Computed values

K3Cu3As2 (R-3m), at 300 K; r2SCAN; cutoff frequency for 50% of the phonon heat transport in 100 nm grains 34 cm^-1; cutoff frequency for 90% of the phonon heat transport in 100 nm grains 136 cm^-1
monoclinic Mg$_2$VO$_3$(PO$_4$) (Cm); r2SCAN (remark: signs depend on the cell's orientation); linear electrooptic coefficient r11 (electronic only) -2.83 pm/V; linear electrooptic coefficient r13 (electronic only) 1.06 pm/V; linear electrooptic coefficient r51 (electronic only) 1.11 pm/V; linear electrooptic coefficient r31 (electronic only) -0.20 pm/V; linear electrooptic coefficient r33 (electronic only) 1.28 pm/V; linear electrooptic coefficient r21 (electronic only) -0.11 pm/V
K4PbF6 (R-3c), electrons; r2SCAN+SOC (remark: The electrons are so heavy that they may hop rather than move in bands, which the calculation assumes); thermoelectric power (TEP) at 300 K with doping of 1e+18 per cubic centimetre -787 μV K⁻¹; thermoelectric power (TEP) at 300 K with doping of 1e+19 per cubic centimetre -588 μV K⁻¹; thermoelectric power (TEP) at 300 K with doping of 1e+20 per cubic centimetre -390 μV K⁻¹; thermoelectric power (TEP) at 300 K with doping of 1e+21 per cubic centimetre -187 μV K⁻¹
Ba3Al10TiO20 (C2/m), at 300 K; r2SCAN; size of cubic forces relative to harmonic forces in per cent for classical thermal motion 14; Γ$_{4ph}$ as a percentage of Γ$_{total}$ for heat-carrying phonons 7; percent of lattice heat conduction due to interband phonon tunneling 15
Mg4P6N12Te (I-43m); r2SCAN; lattice vibrational free energy at 50 K 104 meV per atom; lattice vibrational free energy at 100 K 103 meV per atom; lattice vibrational free energy at 200 K 98 meV per atom; lattice vibrational free energy at 298 K 88 meV per atom; lattice vibrational free energy at 600 K 27 meV per atom; lattice vibrational free energy at 1000 K -103 meV per atom
triclinic Na$_4$PuO$_4$(OH)$_3$·2H$_2$O (P$\bar{1}$); r2SCAN and HSE06; max. polar LO freq. 3748 cm^-1
akimotoite (magnesium metasilicate), hole-type charge carriers; HSE06+SOC; thermoelectric power (TEP) at 600 K with doping of 1e+18 per cubic centimetre 866 μV K⁻¹; thermoelectric power (TEP) at 600 K with doping of 1e+19 per cubic centimetre 668 μV K⁻¹; thermoelectric power (TEP) at 600 K with doping of 1e+20 per cubic centimetre 470 μV K⁻¹; thermoelectric power (TEP) at 600 K with doping of 1e+21 per cubic centimetre 274 μV K⁻¹
ZnInMoO4 (Imma); r2SCAN+U; gravimetric heat capacity at constant volume (298 K) 0.404 J g⁻¹ K⁻¹